First-principles data

HfO$_{4}$Zr (I4$_{1}$/a) | MACE-MPA-0+D3(BJ) (machine-learned potential) | volume: 11.3 Å³/atom
Br$_{5}$CrTi (Immm) | PBEsol | volume: 28.8 Å³/atom
TlCrF6 (R-3) | r²SCAN+rVV10 | volume: 12.9 Å³/atom
BaCa$_{2}$Sn (Cmcm), +1.6% biaxial strain parallel to (001) | r2SCAN | volume: 40.4 Å³/atom